Q: What does GGA-PBEsol give for a neutral Cl-on-Os antisite defect (Cl_Os) in a sheet of OsO2Cl2 (pure-element reservoirs, 20-atom supercell) (remark: doubtful)?
A: The formation energy is 8.79 eV.

Q: What does r²SCAN give for triclinic Ta2V2C3 in P-1, triclinic?
A: The density of states within about 0.4 eV of the Fermi energy is 0.473 states/eV per atom.

Q: What does HSE06 give for tetragonal Ir2PtNiAl4 in P4mm, tetragonal?
A: The theoretical band-gap energy is 0.00 eV.

Q: What does GGA-PBEsol give for rhombohedral Ta2VC2 in R-3m, rhombohedral?
A: The theoretical band-gap energy is 0.00 eV.

Task: estimate the HSE06 result for Rb2Ba3Cu2Sb2S10 in P-1.
Answer: theoretical widest gap in the density of states around E_F 2.471 eV and theoretical occupied-unoccupied gap 2.471 eV

Q: What does PBEsol+DMFT give for tetragonal Ta4NbC4(001) surface in I4/m, tetragonal (4.4-Å-thick slab)?
A: The largest long-lived d-shell local moment in the paramagnetic state is 0.133 Bohr magnetons, the max. instantaneous d moment is 1.695 Bohr magnetons and the quasiparticle mass renormalisation is 1.028.

Q: What does GGA-PBEsol give for the (11-20) surface of CaLa2ZrO6 in R-3 (8.9 Å film)?
A: The specific surface energy is 0.96 J/m².

Q: What does r²SCAN give for the (100) surface of WRhNi6 in I4/mmm (5.5 Å film) (remark: doubtful: it includes the strain energy of another functional's geometry)?
A: The specific surface energy is 2.65 J/m².

Q: What does LDA give for monoclinic Mg5HfAu6(100) surface in C2/m, monoclinic (20.9-Å-thick slab)?
A: The density of states within about 0.2 eV of the Fermi energy is 0.396 states/eV per atom.

Task: estimate the M05 result for thortveitite (scandium disilicate) in C2/m, monoclinic.
Answer: theoretical widest gap in the density of states around E_F 7.256 eV and theoretical occupied-unoccupied gap 7.256 eV

Task: estimate the HSE06 result for the (11-20) surface of SrHOI in P63mc (8.4 Å film).
Answer: specific surface energy 0.26 J/m²

Q: What does WC give for orthorhombic TiTaAl4 in Cmcm, orthorhombic (remark: doubtful: it includes the strain energy of another functional's geometry)?
A: The E_f is -0.34 eV/atom.